DFT results

With GGA-PBEsol, we obtain for a (10-11)-oriented surface of Mn2SrF6 (#162) (3.5 Å thick film) a net magnetization of 1.11 Bohr magnetons per atom.

With r²SCAN, we obtain for a (001)-oriented surface of ULiN2 (#141) (8.3 Å thick film) a net magnetization of 0.25 Bohr magnetons per atom.

With r2SCAN+rVV10, we obtain for an ultrathin sheet of VMoSe2Te2 (#6) (number of layers: 1) a net magnetization of 0.16 Bohr magnetons per atom.

With HSEsol, we obtain for a (100)-oriented surface of Co3Mn (#139) (3.5 Å thick film) a net magnetization of 2.50 Bohr magnetons per atom.

With GGA-PBEsol, we obtain for a (110)-oriented surface of Ni5CoRh4 (#12) (10.5 Å thick film) a net magnetization of 0.70 Bohr magnetons per atom.

With LDA, we obtain for IrAgCuBr6 (#146) a net magnetization of 0.06 Bohr magnetons per atom.

Calculations on a (100)-oriented surface of CoNa3O2 (#136) (4.6 Å thick film) with HSE yield a net magnetization of 0.33 Bohr magnetons per atom.

Calculations on a (100) slab of Ni4Pt2Co (film thickness ~8 Å, plane indexed on the ordered lattice, Pd replacing the outermost Pt atoms) with HSE yield a net magnetization of 1.01 Bohr magnetons per atom.

With HSE, we obtain for a (100)-oriented surface of NiPt2Mg (#139) (3.9 Å thick film) a net magnetization of 0.35 Bohr magnetons per atom.

With HSE, we obtain for Mn2Hf (#194) (remark: doubtful) a net magnetization of 0.86 Bohr magnetons per atom.

Calculations on the (11-20) surface of NaTbS2 (R-3m) (4.0 Å film) with HSE yield a net magnetization of 1.50 Bohr magnetons per atom.

With GGA-PBEsol, we obtain for DyAgCu4 (I-4m2) a net magnetization of 0.81 Bohr magnetons per atom. When DyAgCu4 (AuBe5 type, F-43m) is measured, the saturation moment per atom is 1.47 μB (polycrystal, 4.2 K, extrapolated to infinite field, Faraday magnetization).

With r²SCAN, we obtain for MnLiRb2H6 (#164) a net magnetization of 0.20 Bohr magnetons per atom.

With HSE, we obtain for FeRh4Si2 (R-3m) a net magnetization of 0.64 Bohr magnetons per atom.

With HSE, we obtain for a (10-10) film of VIrGa (about 12 Å thick (on the ordered crystal's own axes), with Si for the outermost Ga) a net magnetization of 0.28 Bohr magnetons per atom.

Calculations on Al8CuCo5Ni2 (#38) with BEEF-vdW yield a net magnetization of 0.14 Bohr magnetons per atom.